With DFT (r2SCAN), we obtain for the (100) face of Ba2IrO4 [I4/mmm] (4.0 Å thick film) a ⟨dNN⟩ of 2.161 Å, an extent of the slab's atomic coordinates along the surface normal of 2.974 Å and a minimum nearest-neighbour distance of 1.965 Å.

Calculations on the (10-10) surface of Mg2Ag3In [P-3m1] (12.2 Å film) with DFT (r2SCAN) yield a ⟨dNN⟩ of 2.791 Å, an extent of the slab's atomic coordinates along the surface normal of 10.53 Å and a minimum nearest-neighbour distance of 2.695 Å.

With DFT (PBEsol), we obtain for a film with its surfaces parallel to the (100) planes of GaSb (thickness ≈ 14 Å, As substituted for the outermost Sb) a ⟨dNN⟩ of 2.665 Å, a thickness excluding van der Waals radii of 10.02 Å and a minimum distance d_min from a substitution site to any atom in the rest of the slab of 2.535 Å.

With DFT (r2SCAN), we obtain for the (100) face of AlAs3B2 [I-4m2] (8.9 Å thick film) a ⟨dNN⟩ of 2.134 Å, an extent of the slab's atomic coordinates along the surface normal of 7.819 Å and a minimum nearest-neighbour distance of 2.005 Å.

Calculations on the (001) face of CoPdY4 [C2/c] (10.2 Å thick film) with DFT (r2SCAN) yield a ⟨dNN⟩ of 2.692 Å, an extent of the slab's atomic coordinates along the surface normal of 8.846 Å and a minimum nearest-neighbour distance of 2.542 Å.

Calculations on the (110) face of SnZr8 [I4/mmm] (6.8 Å thick film) with DFT (r2SCAN) yield a ⟨dNN⟩ of 3.054 Å, an extent of the slab's atomic coordinates along the surface normal of 4.350 Å and a minimum nearest-neighbour distance of 3.042 Å.

With DFT (r2SCAN), we obtain for the (110) face of HfTe4Ti [Imma] (5.5 Å thick film) a ⟨dNN⟩ of 2.688 Å, an extent of the slab's atomic coordinates along the surface normal of 3.494 Å and a minimum nearest-neighbour distance of 2.647 Å.

With DFT (r2SCAN), we obtain for the (101) face of AlAu2Pd2 [I4/mmm] (8.6 Å thick film) a ⟨dNN⟩ of 2.622 Å, an extent of the slab's atomic coordinates along the surface normal of 7.861 Å and a minimum nearest-neighbour distance of 2.444 Å.